Computed values

formula  symmetry  case  theory  calculated bandgap energy [eV]
Ge$_3$SiO$_8$  C2/m, No. 12  -1.6% uniaxial strain along [100]  GGA-PBEsol  2.4
SnSiC$_2$  P3m1, No. 156  P3m1 order with 12% unlike pairs  HSE  1.6
Zn$_3$Mg$_3$N$_4$  P2/m, No. 10  -  HSE  1.8
MgSnSiO5  Amm2  +1.6% uniaxial strain along [001]  HSE  4.0
TiHf$_2$S$_4$Se$_2$  -  two-dimensional crystal  HSE  1.2
molybdenum(IV) sulfide  -  two-dimensional crystal  GLLB-SC  2.2
TaSiC2  P63mc  +4.5% uniaxial strain along [1-100], other dimensions held  GGA-PBE  0.0
Ba$_2$SrTi$_3$O$_9$  P4mm, No. 99  +1.2% biaxial strain in the (001) plane  AM05  1.7